Calculated properties

Task: estimate the RPBE at r2SCAN's lattice result for the nitrogen–sodium complex (NO–NaZn) in wurtzite zinc(II) oxide (charge +4, C1 symmetry) (remark: further local modes may be missing).
Answer: ⟨d(N–O)⟩ over 2 O neighbors of the defect N 1.270 angstrom

Q: What does PBEsol at r2SCAN's lattice give for substitutional nitrogen on the oxygen site (NO) in o-hafnia (Pca2_1) (charge +3, at a 3-fold site of O, C1 symmetry)?
A: The ⟨d(N–O)⟩ over 2 O neighbors of the defect N is 1.448 angstrom.

Task: estimate the RPBE at r2SCAN's lattice result for the nitrogen–titanium complex (NO–TiHf) in HZO (Pc) (polar orthorhombic phase, Hf and Zr in alternate (001) planes, charge +3, at a 3-fold site of O, C1 symmetry).
Answer: ⟨d(N–O)⟩ over 2 O neighbors of the defect N 1.453 angstrom

Task: estimate the HSE06 at r2SCAN's lattice result for the nitrogen–scandium complex (NO–ScZr) in m-zirconium dioxide (charge +4, at a 3-fold site of O, C1 symmetry) (remark: the structure may be metastable in r2SCAN).
Answer: ⟨d(N–O)⟩ (defect N, 2 neighbors, 72-site cell, 1 k-point) 1.385 angstrom